Calculated properties

We ran PW6B95-D3(BJ)//ωB97X-D3(BJ) on the gas-phase reaction WOF<sub>4</sub> + HBr → WOBrF<sub>3</sub> + HF (remark: the same calculation in ωB97M-V missed its lab check on activation energies) and found that its activation enthalpy at 298 K relative to the separated reactants on the singlet surface is 46.6 kJ mol⁻¹. When the gas-phase reaction SiH(CH<sub>3</sub>)<sub>3</sub> + PH<sub>3</sub> → CH<sub>3</sub>SiH(CH<sub>3</sub>)PH<sub>2</sub> + CH<sub>4</sub> is calculated with CCSD(T)//ωB97X-D3(BJ) (remark: the same calculation in ωB97M-V missed its lab check on activation energies), the activation enthalpy at 298 K relative to the separated reactants on the singlet surface is 283.6 kJ mol⁻¹. We ran ωB97M-V//ωB97X-D3(BJ) on the gas-phase reaction SiBr(OH)<sub>3</sub> + H<sub>2</sub>O → Si(OH)<sub>4</sub> + HBr (remark: this method missed its lab check on activation energies) and found that its activation enthalpy at 298 K relative to the separated reactants on the singlet surface is 41.5 kJ mol⁻¹. We ran r2SCAN-D4//ωB97X-D3(BJ) on the gas-phase ligand exchange MoOCl<sub>3</sub> + CH<sub>3</sub>CH(CH<sub>3</sub>)OH → MoO(CH<sub>3</sub>CH(CH<sub>3</sub>)O)Cl<sub>2</sub> + HCl (remark: the same calculation in ωB97M-V missed its lab check on activation energies; the saddle lies below the separated products) and found that its H(TS) − H(separated reactants) at 298 K on the doublet (S = 1/2) surface is -30.2 kJ mol⁻¹. We ran r2SCAN-D4//ωB97X-D3(BJ) (ωB97X-V for some structures) on the vapor-phase conversion of WBr5 to W(N(CH3)2)Br4 by ligand exchange with SiH3N(CH3)2 (byproduct SiH3Br) (remark: not checked against measurements; strong spin-orbit coupling is left out) and found that its H(TS) − H(separated reactants) at 298 K on the doublet (S = 1/2) surface is 10.4 kJ mol⁻¹. When the gas-phase reaction MoO(OH)<sub>2</sub>Cl<sub>2</sub> + H<sub>2</sub>O → MoO(OH)<sub>3</sub>Cl + HCl is calculated with PW6B95-D3(BJ)//ωB97X-D3(BJ) (remark: the same calculation in ωB97M-V missed its lab check on activation energies; the saddle lies below the separated products), the activation enthalpy at 298 K relative to the separated reactants on the singlet surface is 9.3 kJ mol⁻¹. We ran CCSD(T)//ωB97X-D3(BJ) on the gas-phase reaction MoO<sub>2</sub>(CH<sub>3</sub>O)Br + CH<sub>3</sub>OH → MoO<sub>2</sub>(CH<sub>3</sub>O)<sub>2</sub> + HBr (remark: the same calculation in ωB97M-V missed its lab check on activation energies; the saddle lies below the separated products; its basis overbinds saddles with such heavy atoms, so the barrier is probably too low) and found that its activation enthalpy at 298 K relative to the separated reactants on the singlet surface is 24.2 kJ mol⁻¹. When the gas-phase silylation ScBr3 + Si2Cl6 → Sc(SiCl3)Br2 + SiBrCl3 is calculated with r2SCAN-D4//ωB97X-D3(BJ) (remark: not checked against measurements), the activation enthalpy at 298 K relative to the separated reactants on the singlet surface is 75.5 kJ mol⁻¹. We ran PBE0-D3(BJ)//ωB97X-D3(BJ) on the bimolecular gas-phase exchange RhCl(PF3)2 + SiH2I2 → RhI(PF3)2 + SiH2ClI (remark: not checked against measurements; the saddle lies below the separated products) and found that its activation enthalpy at 298 K relative to the separated reactants on the singlet surface is -67.4 kJ mol⁻¹. When the gas-phase reaction MoH2Cp2 + Si(OCH3)(OSiH3)3 → MoH2(CH3O)Cp + Si(OSiH3)3(cyclo[CHCHCHCHCH]) (second reactant: a molecular model of a methoxy group; surface modeled: silica) is calculated with PBE0-D3(BJ)//ωB97X-D3(BJ) (remark: not checked against measurements; the saddle lies below the separated products), the activation enthalpy at 298 K relative to the separated reactants on the singlet surface is 196.8 kJ mol⁻¹. We ran PW6B95-D3(BJ)//ωB97X-D3(BJ) on the gas-phase protolysis SnCl3I + HI → SnCl2I2 + HCl (remark: the same calculation in ωB97M-V missed its lab check on activation energies) and found that its activation enthalpy at 298 K relative to the separated reactants on the singlet surface is 64.7 kJ mol⁻¹. When the gas-phase reaction TiBr<sub>3</sub>F + HF → TiBr<sub>2</sub>F<sub>2</sub> + HBr is calculated with ωB97M-V//ωB97X-D3(BJ) (remark: this method missed its lab check on activation energies), the activation enthalpy at 298 K relative to the separated reactants on the singlet surface is 28.0 kJ mol⁻¹. We ran PW6B95-D3(BJ)//ωB97X-D3(BJ) on the gas-phase reaction MoO(CH<sub>3</sub>O)Cl<sub>3</sub> + CH<sub>3</sub>OH → MoO(CH<sub>3</sub>O)<sub>2</sub>Cl<sub>2</sub> + HCl (remark: the same calculation in ωB97M-V missed its lab check on activation energies) and found that its activation enthalpy at 298 K relative to the separated reactants on the singlet surface is 0.3 kJ mol⁻¹. When the protonolysis channel of the gas-phase RhCl(PF3)2 + (CH3)2NNH2 reaction leading to Rh(CH3N(CH3)NH)(PF3)2 + HCl is calculated with r2SCAN-D4//ωB97X-D3(BJ) (remark: the same calculation in ωB97M-V missed its lab check on activation energies; the saddle lies below the separated products), the activation enthalpy at 298 K relative to the separated reactants on the singlet surface is -66.2 kJ mol⁻¹. When the gas-phase oxidative addition Ru(cymene) + HBr → RuH(cymene)Br (cymene: p-cymene) is calculated with r2SCAN-D4//ωB97X-D3(BJ) (ωB97X-V for some structures) (remark: the same calculation in ωB97M-V missed its lab check on activation energies; spin-contaminated), the activation enthalpy at 298 K relative to the separated reactants on the singlet surface is -33.7 kJ mol⁻¹. We ran PW6B95-D3(BJ)//ωB97X-D3(BJ) on the gas-phase silylation NbI5 + SiHCl3 → Nb(SiCl3)I4 + HI (remark: not checked against measurements) and found that its activation enthalpy at 298 K relative to the separated reactants on the singlet surface is 82.9 kJ mol⁻¹. When the gas-phase ligand exchange SiBr4 + Al(N(CH3)2)3 → SiBr3N(CH3)2 + Al(N(CH3)2)2Br is calculated with PW6B95-D3(BJ)//ωB97X-D3(BJ) (remark: not checked against measurements), the activation enthalpy at 298 K relative to the separated reactants on the singlet surface is 2.5 kJ mol⁻¹. When the gas-phase protolysis GeCl2(OCH3)2 + CH3OH → GeCl(OCH3)3 + HCl is calculated with r2SCAN-D4//ωB97X-D3(BJ) (remark: the same calculation in ωB97M-V missed its lab check on activation energies), the activation enthalpy at 298 K relative to the separated reactants on the singlet surface is 40.6 kJ mol⁻¹. When the gas-phase reaction CrO<sub>2</sub>Cl<sub>2</sub> + CH<sub>3</sub>OH → CrO<sub>2</sub>(CH<sub>3</sub>O)Cl + HCl is calculated with CCSD(T)//ωB97X-D3(BJ) (remark: the same calculation in ωB97M-V missed its lab check on activation energies; its basis overbinds saddles with such heavy atoms, so the barrier is probably too low), the activation enthalpy at 298 K relative to the separated reactants on the singlet surface is 52.6 kJ mol⁻¹. When the gas-phase reaction Ga(C<sub>2</sub>H<sub>5</sub>)<sub>3</sub> + PH<sub>3</sub> → Ga(C<sub>2</sub>H<sub>5</sub>)<sub>2</sub>(PH<sub>2</sub>) + C<sub>2</sub>H<sub>6</sub> is calculated with ωB97M-V//ωB97X-D3(BJ) (remark: this method missed its lab check on activation energies), the activation enthalpy at 298 K relative to the separated reactants on the singlet surface is 102.6 kJ mol⁻¹. When the gas-phase protolysis Cu(dmap)2 + N2H4 → Cu(NH2NH)(dmap) + Hdmap (Hdmap: 1-dimethylamino-2-propanol, dmap: 1-dimethylamino-2-propoxide) is calculated with PW6B95-D3(BJ)//ωB97X-D3(BJ) (remark: the same calculation in ωB97M-V missed its lab check on activation energies; the saddle lies below the separated products), the H(TS) − H(separated reactants) at 298 K on the doublet (S = 1/2) surface is 31.0 kJ mol⁻¹. We ran PBE0-D3(BJ)//ωB97X-D3(BJ) on the vapor-phase ligand metathesis of Sn(CH<sub>3</sub>)<sub>4</sub> with SiH<sub>2</sub>Cl<sub>2</sub> giving Sn(CH<sub>3</sub>)<sub>3</sub>Cl and SiH<sub>2</sub>ClCH<sub>3</sub> (remark: not checked against measurements; part of the path wasn't followed, so the barrier may be higher) and found that its activation enthalpy at 298 K relative to the separated reactants on the singlet surface is 136.3 kJ mol⁻¹. When the gas-phase protolysis MnCp2 + CH3C(O)OH → Mn(CH3C(O)O)Cp + CpH is calculated with r2SCAN-D4//ωB97X-D3(BJ) (remark: the same calculation in ωB97M-V missed its lab check on activation energies; a ground state's spin is unsure), the activation enthalpy at 298 K (from separated reactants, sextet path) is -30.7 kJ/mol. When the protonolysis reaction IrF<sub>6</sub> + CH<sub>3</sub>C(O)OH → Ir(CH<sub>3</sub>C(O)O)F<sub>5</sub> + HF in the gas phase is calculated with ωB97M-V//ωB97X-D3(BJ) (remark: this method missed its lab check on activation energies; strong spin-orbit coupling is left out), the ΔH‡ for the quartet channel at T = 298 K referenced to the isolated reactants is 102.8 kJ mol⁻¹.